Computed values

With rev-vdW-DF2, we obtain for *CH3N(CH3)CH2C(CH3)O → *CH3CCH2N(CH3)CH3 + *O on NiAl(100) (Al-terminated) (remark: not checked against measurements) a ΔEr (each adsorbed species calculated separately) of -1.04 eV. With HSE06 on r²SCAN geometries, we obtain for an O atom (bonded to 3 In and 1 Zn; 2.89 Å from the defect) at an O vacancy holding two H (charge 0; as two H on metals; the missing O was bonded to 2 In and 2 Zn; nearest metals Zn at 2.0 Å, In at 2.1 Å, Zn at 2.5 Å, In at 2.7 Å and In at 3.4 Å) in amorphous In-Zn oxide (In:Zn = 1:1) (remark: such values missed their lab check; a learned potential made the glass; the structure isn't a minimum in HSE06; the sign means little, as η is near 1) a ¹⁷O quadrupolar coupling constant C_Q of -2.14 MHz. Calculations on γ-polytype InSe (R3m) where As occupies 3.12% of the Se sites, dopant density 5.3 × 10²⁰ cm⁻³ (bulk van der Waals crystal, ordered neutral dopants on the site next to 3 In in the layer's lower half along z, lattice fixed at undoped-host r2SCAN+rVV10 values, 3m site, without spin-orbit coupling) with LAK on r²SCAN+rVV10 geometries (remark: not checked against measurements; another form is close in energy, and other methods may prefer it) yield an EV − EF (undoped host with the same number of holes in jellium) of 0.309 eV. Calculations on Y on Ge's site in alpha-quartz GeO2 in P3121 (charge 0, spin 1/2, about C1 symmetry, nucleus: O with 1 Ge at 1.81 Å and 1 Y at 2.48 Å, with the most spin) with r²SCAN on HSE06 geometries (remark: a lower, rearranged state exists) yield a ¹⁷O nuclear quadrupole coupling e²Qq/h of -12.9 MHz and a local spin population from Voronoi analysis of 0.856 electrons.